{"compound": "gallium antimonide", "space_group": "P4/nmm", "method": "rev-vdW-DF2", "formation energy per atom [eV per atom]": 0.13, "expt.": "GaSb (F-43m): formation enthalpy = -41.8 kJ/mol (298 K)"}
{"compound": "C2MoNb", "space_group": "P4/mmm", "method": "r2SCAN", "formation energy per atom [eV per atom]": -0.30}
{"compound": "ordered W0.5Mo0.5Se0.25Te1.75", "space_group": "Pm", "method": "rev-vdW-DF2", "formation energy per atom [eV per atom]": -0.21}
{"compound": "GeHfO8Si2", "space_group": "C2", "method": "PBE", "remark": "doubtful: it includes the strain energy of another functional's geometry", "formation energy per atom [eV per atom]": -2.56}
{"compound": "NiPtTe2", "space_group": "P-3m1", "method": "LDA", "remark": "doubtful: it includes the strain energy of another functional's geometry", "formation energy per atom [eV per atom]": -0.21}
{"compound": "Y2Co11Ni6", "space_group": "R-3m", "method": "PBE", "formation energy per atom [eV per atom]": -0.15}
{"compound": "ordered In0.5Ga0.5Sb", "space_group": "P3m1", "method": "PBE", "formation energy per atom [eV per atom]": -0.14}
{"compound": "ordered Mg0.5Zn0.5O", "space_group": "R-3m", "system": "R-3m ordering, 38% unlike pairs", "method": "PBE", "formation energy per atom [eV per atom]": -2.01}
{"compound": "GaAlNP", "space_group": "Pmc21", "method": "r2SCAN", "remark": "doubtful: it includes the strain energy of another functional's geometry", "formation energy per atom [eV per atom]": -0.70}
{"compound": "LiAgCuSe2", "space_group": "C2/m", "method": "SevenNet-0 (machine-learned potential)", "formation energy per atom [eV per atom]": -0.26}
{"compound": "Al2NP", "space_group": "P3m1", "method": "r2SCAN", "remark": "doubtful: it includes the strain energy of another functional's geometry", "formation energy per atom [eV per atom]": -0.53}
{"compound": "O8Si3Ti", "space_group": "P-3m1", "system": "P3m1 ordering, 20% unlike pairs", "method": "MACE-MPA-0+D3(BJ) (machine-learned potential)", "formation energy per atom [eV per atom]": -2.94}